First-principles data

We ran MGGAC on CrMoN2 (P4/mmm) and found that its average DOS within approximately ±0.2 eV of the Fermi level is 0.727 states/eV per atom, its Fermi-surface average of v_F is 3.945 10⁵ m/s, its spin polarization around the Fermi energy is 32.71 % and its maximum site-projected spin moment is 2.815 μ_B.

When InCr (P4/nmm) is calculated with SCAN+rVV10 (remark: not the ground state; doubtful), the average DOS within approximately ±0.2 eV of the Fermi level is 0.875 states/eV per atom and the Fermi-surface average of v_F is 3.855 10⁵ m/s.

When Co2Pd2Cu3 (Imm2) (-1% uniaxial strain along [100]) is calculated with HSE06, the average DOS within approximately ±0.2 eV of the Fermi level is 0.283 states/eV per atom, the spin polarization around the Fermi energy is -27.66 % and the maximum site-projected spin moment is 2.409 μ_B.

When Ir3Cr (Pm-3m) (+0.75% uniaxial strain parallel to [111]) is calculated with r²SCAN, the average DOS within approximately ±0.2 eV of the Fermi level is 0.670 states/eV per atom, the Fermi-surface average of v_F is 6.058 10⁵ m/s, the spin polarization around the Fermi energy is 40.85 %, the maximum site-projected spin moment is 2.409 μ_B, the strain energy is 1.509 meV atom⁻¹ and the uniaxial stress (tension positive) is 4.597 GPa.

When NbMo4Co (F-43m) (on the lattice of NbFe4Co) is calculated with rev-vdW-DF2, the average DOS within approximately ±0.2 eV of the Fermi level is 0.971 states/eV per atom.

When NbTaCr2C4 (P2/m) is calculated with LDA, the average DOS within approximately ±0.2 eV of the Fermi level is 0.737 states/eV per atom, the spin polarization around the Fermi energy is 37.05 % and the maximum site-projected spin moment is 1.591 μ_B.

We ran LDA (VWN) on PdBaAs (P-6m2) (remark: doubtful: the average over energy may be far from the value at the Fermi level itself, and can even change the other way) and found that its average DOS within approximately ±0.2 eV of the Fermi level is 0.676 states/eV per atom.

We ran LDA on OsMoNb6 (Pmmm) and found that its average DOS within approximately ±0.2 eV of the Fermi level is 0.660 states/eV per atom.

When NiCoFe2Mn (Fmm2) (-1% uniaxial strain parallel to [010]) is calculated with PBEsol, the average DOS within approximately ±0.2 eV of the Fermi level is 1.217 states/eV per atom, the spin polarization around the Fermi energy is 2.20 %, the maximum site-projected spin moment is 2.276 μ_B, the strain energy is 0.481 meV atom⁻¹ and the uniaxial stress (tension positive) is -1.410 GPa.

We ran PBEsol on PtGe3Ni2Si3 (Amm2) (at 16 GPa) (remark: doubtful) and found that its average DOS within approximately ±0.2 eV of the Fermi level is 0.361 states/eV per atom.

We ran PBEsol on K2TaCl6 (potassium hexachlorotantalate(IV)) (Fm-3m) ((110) in-plane biaxial strain of +1%, no out-of-plane cell relaxation) and found that its average DOS within approximately ±0.2 eV of the Fermi level is 0.918 states/eV per atom, its strain energy is -0.113 meV atom⁻¹ and its mean in-plane stress (negative in compression) is 0.377 GPa.

We ran LAK on CoPtGeSi (Pmc21) (+5.4% shear strain between [001] and [100]) and found that its average DOS within approximately ±0.2 eV of the Fermi level is 0.182 states/eV per atom.

When AlSnBa2 (R3m) (cell parameters taken from Ba2GaAl) is calculated with PBEsol (remark: doubtful), the average DOS within approximately ±0.2 eV of the Fermi level is 0.845 states/eV per atom and the Fermi-surface average of v_F is 3.125 10⁵ m/s.

When Sn2SeTe (P4/mmm) (on the lattice of Ge2SeTe) is calculated with WC, the average DOS within approximately ±0.2 eV of the Fermi level is 0.149 states/eV per atom.

When La2Rh4CoAs3 (P-4m2) is calculated with PBEsol, the average DOS within approximately ±0.2 eV of the Fermi level is 0.686 states/eV per atom.

We ran r²SCAN on Mo4Ge3Sn (Amm2) (at 1 GPa) and found that its average DOS within approximately ±0.2 eV of the Fermi level is 0.726 states/eV per atom.

We ran PBEsol on TaRuPb2O6 (P4/mmm) and found that its average DOS within approximately ±0.2 eV of the Fermi level is 0.313 states/eV per atom, its spin polarization around the Fermi energy is -36.52 % and its maximum site-projected spin moment is 0.702 μ_B.

When PdZr2Si2 (P4/mbm) is calculated with r²SCAN (remark: doubtful: the average over energy may be far from the value at the Fermi level itself, and can even change the other way), the average DOS within approximately ±0.2 eV of the Fermi level is 0.369 states/eV per atom.

We ran optB88-vdW on BaPbCoGe2 (I4mm) (on the lattice of BaPbRhGe2) and found that its average DOS within approximately ±0.2 eV of the Fermi level is 0.700 states/eV per atom.

We ran HSE06 on Al3AsSb2 (Cm) and found that its average DOS within approximately ±0.2 eV of the Fermi level is 0.404 states/eV per atom.

When Mo2VS4Te2 (P3m1) (cell parameters taken from WMo2S4Te2) is calculated with rev-vdW-DF2, the average DOS within approximately ±0.2 eV of the Fermi level is 0.347 states/eV per atom, the spin polarization around the Fermi energy is -40.04 % and the maximum site-projected spin moment is 0.611 μ_B.

We ran PBEsol on Co7Ag (P-6m2) and found that its average DOS within approximately ±0.2 eV of the Fermi level is 0.731 states/eV per atom, its spin polarization around the Fermi energy is -57.53 % and its maximum site-projected spin moment is 1.690 μ_B.

When Ge7C (Pmm2) is calculated with GFN1-xTB (tight binding), the average DOS within approximately ±0.2 eV of the Fermi level is 0.059 states/eV per atom.

We ran MS0 on Al2Cd4Y3 (C2/m) and found that its average DOS within approximately ±0.2 eV of the Fermi level is 0.626 states/eV per atom.